Simulation summary

formula  space group  functional  result
In2La5Ru3  I213  r²SCAN  5s orbital population per In atom (occupied states) 1.2; mean energy of the filled indium 5s states measured from the Fermi level -5.82 eV; 5p orbital population per In atom (occupied states) 2.0; mean energy of the filled indium 5p states measured from the Fermi level -1.98 eV
CeNp2Rb3S6  C2/m  HSE  calculated minimum direct band gap 1.82 eV
Br6InRb3  P21/c  r²SCAN+rVV10  electron mass parallel to the b-axis 0.70 m₀; m_e* at 13° from the ab-plane normal 0.77 m₀; conduction-band effective mass at 13° from the a axis 0.92 m₀
AuCTaTi2  P4/mmm  r²SCAN  average Ti Bader charge 1.49 e; average Ta Bader charge 1.37 e; average Au Bader charge -2.11 e; average C Bader charge -2.24 e